First-principles data

amorphous As2Se3 network, reaction Se-Se + H2 → Se-H + H-Se of one molecule with one Se-Se bond, one 2.37 Å bond taken as representative, with the attacked Se bonded to 1 Se and 1 As and the leaving Se bonded to 1 Se and 1 As at an angle of 101° to the bond; r2SCAN+rVV10 (remark: barely checked against measurements; a learned potential made the glass; other bonds change too; probably about 0.2 eV too low, to judge by coupled cluster on molecules); transition-state energy (relative to the free gas and the empty glass): 1.85 eV; activation barrier (from the molecule's lowest state beside the bond): 1.78 eV
a-SiC:H with 42 at.% H (modeled as Si40C44H60), reaction Si-C + HBr → Si-Br + H-C of one molecule with one Si-C bond, lowest value found among bonds of this type; PBE0-D3(BJ) on r2SCAN+rVV10 geometries (remark: barely checked against measurements; the glass is a bond-switching model; probably about 0.2 eV too low, to judge by coupled cluster on molecules); transition-state energy (relative to the free gas and the empty glass): 0.37 eV
amorphous GeS2 network, reaction S-S + HCl → S-Cl + H-S of one molecule with one S-S bond, one 2.05 Å S–S bond picked for a low transition state, attacked S bonded to 1 S and 1 Ge, leaving S bonded to 1 S and 1 Ge at 100° to the bond; rev-vdW-DF2 on r2SCAN+rVV10 geometries (remark: barely checked against measurements; a learned potential made the glass; probably about 0.2 eV too low, to judge by coupled cluster on molecules; the highest of 2 saddles; the attacked bond doesn't fully break); transition-state energy (relative to the free gas and the empty glass): 1.17 eV; activation barrier (from the molecule's lowest state beside the bond): 1.31 eV
bond-switch-generated a-SiO2 of normal density, reaction Si-O + HCl → Si-Cl + H-O of one molecule with one Si-O bond, for one representative 1.62 Å Si–O bond, attacked Si coordinated by 4 O, leaving O by 2 Si, Si–O–Si angle 127°; r2SCAN on r2SCAN+rVV10 geometries (remark: barely checked against measurements; the glass is a bond-switching model; probably about 0.2 eV too low, to judge by coupled cluster on molecules; the highest of 2 saddles); transition-state energy (relative to the free gas and the empty glass): 2.19 eV; activation barrier (from the molecule's lowest state beside the bond): 2.26 eV
amorphous Zn2SiO4 network, reaction Si-O + H2 → Si-H + H-O of one molecule with one Si-O bond, at a representative 1.61 Å Si–O bond, with the attacked Si coordinated by 4 O, and the leaving O by 1 Si and 2 Zn at 118° and 148° to that bond; rev-vdW-DF2 on r2SCAN+rVV10 geometries (remark: barely checked against measurements; a learned potential made the glass; other bonds change too; probably about 0.2 eV too low, to judge by coupled cluster on molecules; the search is unsure in glasses with a metal; reducing the cations instead may be far more favourable; the highest of 2 saddles; the attacked bond doesn't fully break; a higher saddle may lie on the way); transition-state energy (relative to the free gas and the empty glass): 1.79 eV; activation barrier (from the molecule's lowest state beside the bond): 1.83 eV
amorphous Al2SiO5 network, reaction Si-O + H2 → Si-H + H-O of one molecule with one Si-O bond, for one 1.57 Å Si–O bond chosen for a low-energy transition state, attacked Si bonded to 4 O, leaving O bonded to 1 Si and 1 Al with a bond angle of 147°; rev-vdW-DF2 on r2SCAN+rVV10 geometries (remark: barely checked against measurements; a learned potential made the glass; other bonds change too; probably about 0.2 eV too low, to judge by coupled cluster on molecules; the search is unsure in glasses with a metal; the highest of 2 saddles; the attacked bond doesn't fully break); transition-state energy (relative to the free gas and the empty glass): 1.26 eV; activation barrier (from the molecule's lowest state beside the bond): 1.14 eV
silicon-rich hydrogenated amorphous silicon nitride (SiN:H) with 13% H (modelled as Si52N56H16), reaction Si-N + HCl → Si-Cl + H-N of one molecule with one Si-N bond, mean over 3 typical bonds; PBE0-D3(BJ) on r2SCAN+rVV10 geometries (remark: barely checked against measurements; the glass is a bond-switching model; probably about 0.2 eV too low, to judge by coupled cluster on molecules; many such bonds gave no path; at some sites the attacked bond doesn't fully break; at some sites a higher saddle may lie on the way); transition-state energy (relative to the free gas and the empty glass): 1.66 eV; activation barrier (from the molecule's lowest state beside the bond): 1.57 eV
amorphous SiOₓ with x = 1.75 (modelled as Si40O70), reaction Si-O + HCl → Si-Cl + H-O of one molecule with one Si-O bond, at one 1.65 Å bond picked for a low transition state, with the attacked Si bonded to 3 O and 1 Si, and the leaving O to 2 Si at an angle of 146° to the bond; PBE0-D3(BJ) on r2SCAN+rVV10 geometries (remark: barely checked against measurements; the glass is a bond-switching model; probably about 0.2 eV too low, to judge by coupled cluster on molecules); transition-state energy (relative to the free gas and the empty glass): 0.88 eV; activation barrier (from the molecule's lowest state beside the bond): 1.34 eV
B/P co-doped amorphous silica (3 B and 2 P per 14 Si, Si28B6P4O75 supercell), reaction B-O + HBr → B-Br + H-O of one molecule with one B-O bond, lowest value found among bonds of this type; PBE0-D3(BJ) on r2SCAN+rVV10 geometries (remark: barely checked against measurements; the glass is a bond-switching model; probably about 0.2 eV too low, to judge by coupled cluster on molecules; the attacked bond doesn't fully break); transition-state energy (relative to the free gas and the empty glass): 0.69 eV
organosilicate glass (SiCOH) with CH3/Si = 1/3 (Si30C10O55H30 model), reaction Si-O + CH3OH → Si-OCH3 + H-O of one molecule with one Si-O bond, single reaction site picked for a low TS: breaking bond 1.62 Å, first shell of attacked Si 4 O, first shell of leaving O 2 Si, angle at leaving atom 122°; r2SCAN+rVV10 (remark: barely checked against measurements; the glass is a bond-switching model; probably about 0.2 eV too low, to judge by coupled cluster on molecules; a higher saddle may lie on the way); transition-state energy (relative to the free gas and the empty glass): 0.41 eV; activation barrier (from the molecule's lowest state beside the bond): 1.00 eV
amorphous CaMgSi2O6 network, reaction Ca-O + H2 → Ca-H + H-O of one molecule with one Ca-O bond, on average for 3 bonds taken as representative; rev-vdW-DF2 on r2SCAN+rVV10 geometries (remark: barely checked against measurements; a learned potential made the glass; probably about 0.2 eV too low, to judge by coupled cluster on molecules; the search is unsure in glasses with a metal; many such bonds gave no path; at some sites the attacked bond doesn't fully break; at some sites it includes a lasting rearrangement of the glass); transition-state energy (relative to the free gas and the empty glass): 2.43 eV
Si(110), with one F on each top Si atom, etch step (*Si)SiF3 + Br(g) → *Si• + SiBrF3(g) (Br• breaking the last Si-Si back bond; once the site has reacted with 2 F2), 1.25 nm² cell; RPBE//r2SCAN+rVV10 (remark: r2SCAN+rVV10 missed its lab check on barriers; a lower path may exist; semilocal DFT tends to lower or remove radicals' barriers; without the halogen atom's spin-orbit coupling); transition-state energy (relative to the separated reactants): 0.58 eV
amorphous WO3 network, reaction W-O + H2O → W-OH + H-O of one molecule with one W-O bond, attack at the W of one WO4 unit, 1.84 Å bond picked for low final-state energy, leaving O shared by 2 W with a bridging angle of 122°; rev-vdW-DF2 on r2SCAN+rVV10 geometries (remark: barely checked against measurements; a learned potential made the glass; other bonds change too; its cells are open ones, with large voids; probably about 0.2 eV too low, to judge by coupled cluster on molecules; the search is unsure in glasses with a metal); transition-state energy (relative to the free gas and the empty glass): -0.01 eV; activation barrier (from the molecule's lowest state beside the bond): 0.50 eV
amorphous GeSe, reaction Ge-Se + H2O → Ge-OH + H-Se of one molecule with one Ge-Se bond, at one 2.47 Å bond picked as typical, with the attacked Ge bonded to 2 Se and 2 Ge, and the leaving Se to 3 Ge at angles of 111° and 116° to the bond; PBE0-D3(BJ) on r2SCAN+rVV10 geometries (remark: barely checked against measurements; a learned potential made the glass; probably about 0.2 eV too low, to judge by coupled cluster on molecules); transition-state energy (relative to the free gas and the empty glass): 1.62 eV; activation barrier (from the molecule's lowest state beside the bond): 1.78 eV
hydrogenated amorphous silicon, with 10% H (modelled as H12Si108), reaction Si-H + NH3 → Si-NH2 + H2 of one molecule with one Si-H bond, at one 1.5 Å bond picked for a low transition state, with the attacked Si bonded to H at 1.50, Si at 2.35, Si at 2.36 and Si at 2.38 Å, and the leaving H to 1 Si; rev-vdW-DF2 on r2SCAN+rVV10 geometries (remark: barely checked against measurements; a learned potential made the glass; other bonds change too; some cells of the glass have a lower form; probably about 0.2 eV too low, to judge by coupled cluster on molecules; the highest of 2 saddles); transition-state energy (relative to the free gas and the empty glass): 0.73 eV
SiBCN glass (H atomic fraction 8%, model stoichiometry Si28B24N54C8H10), reaction Si-C + CH3OH → Si-OCH3 + H-C of one molecule with one Si-C bond, for one representative 1.9 Å Si–C bond, attacked Si coordinated by 3 N and 1 C, leaving C by 2 B and 2 Si, at 99°, 107° and 119° to the breaking bond; r2SCAN on r2SCAN+rVV10 geometries (remark: barely checked against measurements; the glass is a bond-switching model; other bonds change too; this glass's gap and easiest reactions may be those of defects; probably about 0.2 eV too low, to judge by coupled cluster on molecules; the highest of 2 saddles); transition-state energy (relative to the free gas and the empty glass): 6.53 eV
amorphous GeO2 network, reaction Ge-O + CH3OH → Ge-OCH3 + H-O of one molecule with one Ge-O bond, attack at the Ge of one GeO4 unit, 1.77 Å bond picked for low final-state energy, leaving O shared by 2 Ge with a bridging angle of 111°; PBE0-D3(BJ) on r2SCAN+rVV10 geometries (remark: barely checked against measurements; a learned potential made the glass; other bonds change too; probably about 0.2 eV too low, to judge by coupled cluster on molecules; the attacked bond doesn't fully break); transition-state energy (relative to the free gas and the empty glass): 0.18 eV; activation barrier (from the molecule's lowest state beside the bond): 0.99 eV
non-crystalline SiO2 with 1 mol of OH per 6 mol of Si (simulation cell Si36O75H6), reaction Si-O + H2S → Si-SH + H-O of one molecule with one Si-O bond, for one representative 1.59 Å Si–O bond, attacked Si coordinated by 4 O, leaving O by 2 Si, Si–O–Si angle 172°; r2SCAN on r2SCAN+rVV10 geometries (remark: barely checked against measurements; the glass is a bond-switching model; probably about 0.2 eV too low, to judge by coupled cluster on molecules; the attacked bond doesn't fully break); transition-state energy (relative to the free gas and the empty glass): 2.58 eV; activation barrier (from the molecule's lowest state beside the bond): 1.98 eV
amorphous ZrO2 network, reaction Zr-O + H2S → Zr-SH + H-O of one molecule with one Zr-O bond, for one 2.01 Å Zr–O bond chosen for its low-energy transition state, attacked Zr coordinated by 6 O, leaving O by 3 Zr, Zr–O–Zr angles 99° and 151° to that bond; r2SCAN+rVV10 (remark: barely checked against measurements; a learned potential made the glass; other bonds change too; probably about 0.2 eV too low, to judge by coupled cluster on molecules; the search is unsure in glasses with a metal; the highest of 2 saddles; the attacked bond doesn't fully break; a higher saddle may lie on the way); transition-state energy (relative to the free gas and the empty glass): 1.15 eV
amorphous Hf2Si2O5N2, reaction Si-O + HCl → Si-Cl + H-O of one molecule with one Si-O bond, at one 1.67 Å bond picked as typical, with the attacked Si bonded to 2 O and 2 N, and the leaving O to 2 Si at an angle of 129° to the bond; r2SCAN+rVV10 (remark: barely checked against measurements; a learned potential made the glass; other bonds change too; probably about 0.2 eV too low, to judge by coupled cluster on molecules; the search is unsure in glasses with a metal; the highest of 2 saddles); transition-state energy (relative to the free gas and the empty glass): 1.63 eV; activation barrier (from the molecule's lowest state beside the bond): 0.17 eV
amorphous TiO2 network, reaction Ti-O + H2S → Ti-SH + H-O of one molecule with one Ti-O bond, single typical site: bond length 1.96 Å, Ti under attack with 6 O neighbors, departing O with 3 Ti neighbors and angles to the bond of 99° and 102°; r2SCAN+rVV10 (remark: barely checked against measurements; a learned potential made the glass; other bonds change too; probably about 0.2 eV too low, to judge by coupled cluster on molecules; the search is unsure in glasses with a metal; the attacked bond doesn't fully break); transition-state energy (relative to the free gas and the empty glass): 3.29 eV; activation barrier (from the molecule's lowest state beside the bond): 0.79 eV